PBEsol on HSE06 geometries run on monoclinic HfO2 (space group P2_1/c, No. 14), niobium substituting for hafnium neighboring an oxygen vacancy, charge -2, spin 1/2, on the O site with 4 Hf at a mean 2.20 Å, about C1 symmetry, nucleus: Nb with 6 O at 2.08 to 2.36 Å, part of the defect and with the most spin (remark: transition-metal guests' couplings missed their lab check; the orbital term is left out, and may be large) finished: axial part (A∥ − A_iso)/2 of the niobium-93 hyperfine tensor = -65.8 MHz